Simulation summary

Within r²SCAN+rVV10, a shorted capacitor of polar (Pca21) ZrO2 (001) between W(110) electrodes (8 cation planes thick, bcc W strained to fit the film, abrupt single-domain model, polarization counted from cubic fluorite, with 1/2 O removed and 1/2 F added for each outermost cation at its top interface, polarized toward the top interface, at the interface that the polarization points toward) (remark: not checked against measurements) is found to have a number of contacts per unit area between film O and electrode W atoms of 5.0 per nm², a min. contact length (film O to electrode W) of 2.06 Å, a mean separation of film O and electrode W atoms in contact across the interface of 2.15 Å, a number of contacts per unit area between film F and electrode W atoms of 3.8 per nm², a min. contact length (film F to electrode W) of 2.20 Å and a mean separation of film F and electrode W atoms in contact across the interface of 2.27 Å.